Crystal  Space group  System  Theory  Average distance between Al and its 12 nearest neighbours [Å]  Average distance between Si and its 12 nearest neighbours [Å]
Ta₄Al₃Si₃  P2/c  superlattice period 2 + 2  r²SCAN  2.834  2.794